First-principles data

the SnPtO4(1 0 0) surface (#65) (16.3 Å film) was studied in HSE06, where its theoretical band gap equals 1.14 eV.